Calculated properties

r2SCAN predicts that Cu2TaO4 (space group P-1) has a ρ_calc of 6.69 g/cm^3, a ΔE vs. competing phases of 48 meV per atom and a cohesive energy per atom of 5.70 eV atom⁻¹.

PBEsol+DMFT at 600 K with a fixed double counting, paramagnetic predicts that SrCaFe2As3P (space group No. 6) (double counting: fixed, bands: pbesol, kelvin: 600) has a DMFT bandgap E_g in the PM phase of 0.0 eV, a DMFT mass enhancement of 1.94, a γ_DMFT per f.u. of 22.4 mJ/(mol K²), a largest dynamically screened local magnetic moment along a single axis in the paramagnetic phase (DMFT) of 0.95 μB and a largest equal-time local moment along one axis in DMFT of 2.06 μB.

r2SCAN+DMFT at 600 K with a fixed double counting gives V8Ru16ZnGe7 (space group No. 225) (double counting: fixed, bands: r2scan, kelvin: 600) a magnetic-ion character at the poorer band edge in DMFT, set to 0 if gapless or if a wide band determines the gap of 0.00 %.

r2SCAN+U+rVV10 predicts that MnFe6In5O18 (space group No. 58) has a highest magnetic moment on any atom of 3.87 μB, a saturation magnetic polarisation J_s of 0.00 T and an energy gain of the FM state over the most stable alternative spin configuration of -187 meV per magnetic atom.

r2SCAN+rVV10 predicts that Co2Rh (space group No. 164) has a ΔE_f of 0.06 eV atom⁻¹.

HSE06 predicts that beta-NaAlO2 has a calculated direct band gap of 5.81 eV.

r2SCAN predicts that SrScO2 (space group No. 11) has a magnetization M of 0.00 μ_B/atom.

r2SCAN predicts that La2Pd3Pb5 (space group Cmc21) has a ρ_calc of 10.83 g/cm^3, a ΔE vs. competing phases of -5 meV per atom, a cohesive energy per atom of 4.04 eV atom⁻¹ and an electronic DOS g(E_F) of 0.46 per eV per atom.

SCAN gives YNbO4 (space group P2/c) a ΔE_f of -3.49 eV atom⁻¹.

r2SCAN+rVV10 gives HfGeF8 (space group No. 51) a ρ_calc of 5.74 g/cm^3, a ΔE vs. competing phases of 39 meV per atom and a cohesive energy per atom of 5.09 eV atom⁻¹.

HSE06 gives RbK2NaRu2O8 (space group No. 14) a calculated direct band gap of 2.40 eV.

r2SCAN predicts that Sr2HfVC2N2 (space group P63/mmc) has a highest magnetic moment on any atom of 0.38 μB, a saturation magnetic polarisation J_s of 0.00 T, an abs(P(E_F)) of 0.00 % and an energy gain of the FM state over the most stable alternative spin configuration of -9 meV per magnetic atom.

r2SCAN gives Zn2Au2O3 (space group No. 2) a volume of 13.8 Å³/atom.

r2SCAN gives RuCu (space group P2/m) a ΔE_f of 0.03 eV atom⁻¹.

r2SCAN+U+rVV10 predicts that BiCoMn2O6 (space group No. 26) has a volume of 11.0 Å³/atom.

r2SCAN predicts that TiAg5Hg (space group P4/nmm) (remark: the magnetic order is undecided) has a magnetization M of 0.04 μ_B/atom.

r2SCAN+U predicts that Na2FeIrO6 (space group No. 148) has a calculated E_gap of 0.00 eV.

r2SCAN predicts that the (10-11) surface of Nb2O3 (space group R-3) has a valence band maximum below the vacuum level of 4.57 eV.

r2SCAN gives A15 Ti3Au a ΔE_f of -0.39 eV atom⁻¹.

r2SCAN+rVV10 gives CoIr2S5 (space group No. 2) a highest magnetic moment on any atom of 0.79 μB, a saturation magnetic polarisation J_s of 0.10 T, an abs(P(E_F)) of 81 % and an energy gain of the FM state over the most stable alternative spin configuration of 9 meV per magnetic atom.

r2SCAN+rVV10 predicts that SiB2O5 (space group No. 152) (no spin) has a volume of 10.8 Å³/atom.

r2SCAN gives B5C2 (space group No. 5) a ΔE_f of -0.06 eV atom⁻¹.

r2SCAN gives TiCo2Zn (space group Fm-3m) (no spin) a volume of 11.8 Å³/atom.

r2SCAN+rVV10 gives Y2Br3 (space group C2/m) a B_0 of 28 GPa.